With PBE0-D3(BJ)/SMD//B3LYP-D4, we obtain for Si-Ge bond breaking by OH⁻(aq) in SiGe modeled as a Si(GeH₃)(OH)₂-GeH₃ cluster (3 further explicit waters, etchant at 1 mol/L, associative path) (remark: this method missed its lab check; the change with temperature is unreliable; ωB97M-V's barriers for Ge and SiGe are far above those from measured etch rates) a log₁₀(k_TST/s⁻¹) per bond (80 °C, [etchant] = 1 M) of 4.4.
With LC-ωPBE-D3(BJ)/SMD//B3LYP-D4, we obtain for Si–Si bond scission by HF₂⁻ in water for the silicon model cluster Si(SiH₃)₃–SiH₃ (3 further explicit waters, etchant at 1 mol/L, associative path) (remark: this method missed its lab check; the change with temperature is unreliable) a log₁₀(k_TST/s⁻¹) per bond (80 °C, [etchant] = 1 M) of -10.9.
Calculations on the aqueous cleavage of the Si-O bond of SiF2-O in the ring SiF2O(SiH2O)4 (a cluster model of SiO2) by water (3 further explicit waters, in pure water, associative path) with r2SCAN-D4/SMD//B3LYP-D4 (remark: this method missed its lab check; the change with temperature is unreliable) yield a log10 of the pseudo-first-order Eyring rate constant per bond in s⁻¹ at 80 °C in pure water of 5.7 and a log10 of the pseudo-first-order Eyring rate constant per bond in s⁻¹ at 160 °C in pure water of 5.4.
With ωB97M-V/C-PCM//B3LYP-D4, we obtain for the breaking of the silicon-silicon bond in Si(SiH₃)F₂-SiH₃ (a molecular model of silicon) by NH₃ under aqueous conditions (3 further explicit waters, etchant at 1 mol/L, associative path) (remark: this method missed its lab check; the change with temperature is unreliable) a log₁₀(k_TST/s⁻¹) per bond (80 °C, [etchant] = 1 M) of -3.5.
Calculations on splitting of SiF₃–CH₃ (a cluster mimicking low-k organosilica) at the Si–C bond by HF under aqueous conditions (2 further explicit waters, etchant at 1 mol/L, associative path) with LC-ωPBE-D3(BJ)/SMD//B3LYP-D4 (remark: this method missed its lab check; the change with temperature is unreliable) yield a log₁₀(k_TST/s⁻¹) per bond (80 °C, [etchant] = 1 M) of -10.0.
Calculations on H₃PO₄-assisted hydrolysis of the Si–N bond in the silicon oxynitride cluster model Si(NHSiH₃)(OSiH₃)(OH)-NHSiH₃ in aqueous solution (3 further explicit waters, etchant at 1 mol/L, associative path) with r2SCAN-D4/SMD//B3LYP-D4 (remark: this method missed its lab check; the change with temperature is unreliable; ωB97M-V's Si-N barriers are far below those from measured etch rates) yield a log₁₀(k_TST/s⁻¹) per bond (80 °C, [etchant] = 1 M) of 3.9 and a log₁₀(k_TST/s⁻¹) per bond (160 °C, [etchant] = 1 M) of 3.5.
Calculations on the reaction of the SiO₂ model cluster SiF₃-OSi(OH)₃ with OH⁻ and N(CH₃)₄⁺ in water that breaks the Si–O bond (3 further explicit waters, etchant at 1 mol/L, its parts already together, associative path) with ωB97M-V/C-PCM//B3LYP-D4 (remark: this method missed its lab check; the change with temperature is unreliable) yield a per-bond log10 TST rate (rate in s⁻¹) for 1 M preassociated etchant at T = 80 °C of 0.9.
Calculations on the aqueous cleavage of the Sn-O bond of Sn(OH)3-OGa(OH)2(H2O) (a cluster model of an oxide of In, Ga, Zn or Sn, such as IGZO or ITO) by HF with H3O⁺ (3 further explicit waters, etchant at 1 mol/L, its parts already together, a path on which the metal first binds the new group) with PBE0-D3(BJ)/SMD//B3LYP-D4 (remark: this method missed its lab check; the change with temperature is unreliable; the metal has fewer neighbors than in many solids, so may react far more easily than its film; the metal may hold too few waters; ωB97M-V's barriers on metals are below measured ones; forms with a further bridge, which can be much lower, were left out) yield a per-bond log10 TST rate (rate in s⁻¹) for 1 M preassociated etchant at T = 80 °C of 5.6.
Calculations on the aqueous cleavage of the Si-O bond of Si(OSiH3)(CH3)2-OSiH3 (a cluster model of a low-k organosilicate) by water (helped by H3PO4) (3 further explicit waters, etchant at 1 mol/L, direct path with no adduct) with LC-ωPBE-D3(BJ)/SMD//B3LYP-D4 (remark: this method missed its lab check; the change with temperature is unreliable) yield a log₁₀(k_TST/s⁻¹) per bond (80 °C, [etchant] = 1 M) of -3.3 and a log₁₀(k_TST/s⁻¹) per bond (160 °C, [etchant] = 1 M) of -2.1.
With LC-ωPBE-D3(BJ)/SMD//B3LYP-D4, we obtain for the reaction of F⁻ with the GeH(GeH₃)₂–H cluster model of Ge that breaks the Ge–H bond in water (no further explicit waters, etchant at 1 mol/L, direct path with no adduct) (remark: this method missed its lab check; the change with temperature is unreliable; rough, as its top isn't a saddle; with so few waters the separated reactants lie too high, so the etchant seems too reactive; ωB97M-V's barriers for Ge and SiGe are far above those from measured etch rates) a log₁₀(k_TST/s⁻¹) per bond (80 °C, [etchant] = 1 M) of -6.3.
With LC-ωPBE-D3(BJ)/SMD//B3LYP-D4, we obtain for HF₂⁻-mediated Al–N bond breaking in aqueous [Al(OH)₃–NH₂]⁻ (cluster model for AlN under alkaline conditions) (3 further explicit waters, etchant at 1 mol/L, a path on which the metal first binds the new group) (remark: this method missed its lab check; the change with temperature is unreliable; continuum solvation is poor at so high a charge; the metal has fewer neighbors than in many solids, so may react far more easily than its film; the metal may hold too few waters; ωB97M-V's barriers on metals are below measured ones) a log₁₀(k_TST/s⁻¹) per bond (80 °C, [etchant] = 1 M) of 10.5.
Calculations on the Ti-N bond-breaking reaction in wet etching of an oxidized titanium nitride surface (modeled as the cluster Ti(OH)₃-NHTi(OH)₃) by aqueous OH⁻ (3 further explicit waters, etchant at 1 mol/L, hydrolysis) with PBE0-D3(BJ)/SMD//B3LYP-D4 (remark: this method missed its lab check; the change with temperature is unreliable; the metal has fewer neighbors than in many solids, so may react far more easily than its film; the metal may hold too few waters; ωB97M-V's barriers on metals are below measured ones; forms with a further bridge, which can be much lower, were left out) yield a log₁₀(k_TST/s⁻¹) per bond (80 °C, [etchant] = 1 M) of 11.7.
Calculations on the aqueous cleavage of the Si-H bond of Si(SiH3)F2-H (a cluster model of silicon) by OH⁻ (3 further explicit waters, etchant at 1 mol/L, associative path) with ωB97M-V/C-PCM//B3LYP-D4 (remark: this method missed its lab check; the change with temperature is unreliable) yield a log₁₀(k_TST/s⁻¹) per bond (80 °C, [etchant] = 1 M) of 1.8.
With r2SCAN-D4/SMD//B3LYP-D4, we obtain for the aqueous cleavage of the B-O bond of [B(OH)F2-OSiH3]⁻ (a cluster model of borosilicate glass) by H3PO4 (3 further explicit waters, etchant at 1 mol/L, dissociative path) (remark: this method missed its lab check; the change with temperature is unreliable; rough, as its top isn't a saddle) a log₁₀(k_TST/s⁻¹) per bond (80 °C, [etchant] = 1 M) of 4.2 and a log₁₀(k_TST/s⁻¹) per bond (160 °C, [etchant] = 1 M) of 4.1.
Calculations on the aqueous cleavage of the In-O bond of In(OH)2(H2O)-OIn(OH)2(H2O) (a cluster model of In2O3) by HBr (3 further explicit waters, etchant at 1 mol/L, its parts already together, a path on which the metal first binds the new group) with PBE0-D3(BJ)/SMD//B3LYP-D4 (remark: this method missed its lab check; the change with temperature is unreliable; a structure keeps a stray imaginary mode; the metal has fewer neighbors than in many solids, so may react far more easily than its film; the metal may hold too few waters; ωB97M-V's barriers on metals are below measured ones; forms with a further bridge, which can be much lower, were left out) yield a per-bond log10 TST rate (rate in s⁻¹) for 1 M preassociated etchant at T = 80 °C of 8.6.
With ωB97M-V/C-PCM//B3LYP-D4, we obtain for the aqueous oxidation of the Si-Si bond of Si(GeH3)2(OH)-SiH3 (a cluster model of SiGe) by HO2⁻ (3 further explicit waters, etchant at 1 mol/L, multistep oxidation) (remark: this method missed its lab check; the change with temperature is unreliable) a log₁₀(k_TST/s⁻¹) per bond (80 °C, [etchant] = 1 M) of 6.9.
With ωB97M-V/C-PCM//B3LYP-D4, we obtain for Si-O bond breaking by OH⁻(aq) in SiO₂ modeled as a Si(OH)₃-OSi(OH)₃ cluster (3 further explicit waters, etchant at 1 mol/L, associative path) (remark: this method missed its lab check; the change with temperature is unreliable) a log₁₀(k_TST/s⁻¹) per bond (80 °C, [etchant] = 1 M) of 5.9.
Calculations on the aqueous cleavage of the Si-O bond of Si(OH)2-O in the ring Si(OH)2O(SiH2O)4 (a cluster model of SiO2) by HF2⁻ (3 further explicit waters, etchant at 1 mol/L, associative path) with PBE0-D3(BJ)/SMD//B3LYP-D4 (remark: this method missed its lab check; the change with temperature is unreliable) yield a log₁₀(k_TST/s⁻¹) per bond (80 °C, [etchant] = 1 M) of 3.3.
With ωB97M-V/C-PCM//B3LYP-D4, we obtain for the aqueous cleavage of the Si-O bond of Si(CH(CH3)2)(OH)2-OSiH3 (a cluster model of a low-k film or a silane's monolayer) by water (helped by H3PO4) (3 further explicit waters, etchant at 1 mol/L, associative path) (remark: this method missed its lab check; the change with temperature is unreliable) a log₁₀(k_TST/s⁻¹) per bond (80 °C, [etchant] = 1 M) of -5.5 and a log₁₀(k_TST/s⁻¹) per bond (160 °C, [etchant] = 1 M) of -4.2.
With r2SCAN-D4/SMD//B3LYP-D4, we obtain for the aqueous cleavage of the Si-O bond of Si(CH3)3-OSiH3 (a cluster model of a low-k organosilicate) by water (helped by H2PO4⁻) (3 further explicit waters, etchant at 1 mol/L, direct path with no adduct) (remark: this method missed its lab check; the change with temperature is unreliable) a log₁₀(k_TST/s⁻¹) per bond (80 °C, [etchant] = 1 M) of -7.9 and a log₁₀(k_TST/s⁻¹) per bond (160 °C, [etchant] = 1 M) of -5.6.
With LC-ωPBE-D3(BJ)/SMD//B3LYP-D4, we obtain for Si–N bond cleavage in Si(CH₃)₂(NH₂)-NHSiH₃ (a cluster model of SiCN) by HF in aqueous solution (3 further explicit waters, etchant at 1 mol/L, associative path) (remark: this method missed its lab check; the change with temperature is unreliable; probably overstates the barrier, as another protonated group would leave first; ωB97M-V's Si-N barriers are far below those from measured etch rates) a log₁₀(k_TST/s⁻¹) per bond (80 °C, [etchant] = 1 M) of 4.5.
Calculations on the aqueous cleavage of the Si-C bond of Si(OH)2F-CH2SiH3 (a cluster model of SiC or SiCO) by water (3 further explicit waters, in pure water, associative path) with DLPNO-CCSD(T)/CBS//B3LYP-D4 plus ωB97M-V/SMD solvation (remark: this method missed its lab check; the change with temperature is unreliable) yield a log10 of the pseudo-first-order Eyring rate constant per bond in s⁻¹ at 80 °C in pure water of -16.0 and a log10 of the pseudo-first-order Eyring rate constant per bond in s⁻¹ at 160 °C in pure water of -12.3.
With ωB97M-V/C-PCM//B3LYP-D4, we obtain for the F⁻-induced scission of the In–O bond of In(OH)₂(H₂O)-OSi(OH)₃ (a model cluster for In silicate) in water (3 further explicit waters, etchant at 1 mol/L, a path on which the metal first binds the new group) (remark: this method missed its lab check; the change with temperature is unreliable; the metal has fewer neighbors than in many solids, so may react far more easily than its film; the metal may hold too few waters; ωB97M-V's barriers on metals are below measured ones; forms with a further bridge, which can be much lower, were left out) a log₁₀(k_TST/s⁻¹) per bond (80 °C, [etchant] = 1 M) of 7.7.
Calculations on the aqueous cleavage of the Si-O bond of Si(OH)3-OAl(OH)3⁻ (a cluster model of a silicate of Al) by OH⁻ (3 further explicit waters, etchant at 1 mol/L, associative path) with r2SCAN-D4/SMD//B3LYP-D4 (remark: this method missed its lab check; the change with temperature is unreliable; continuum solvation is poor at so high a charge; the metal has fewer neighbors than in many solids, so may react far more easily than its film; the metal may hold too few waters; forms with a further bridge, which can be much lower, were left out) yield a log₁₀(k_TST/s⁻¹) per bond (80 °C, [etchant] = 1 M) of 1.0.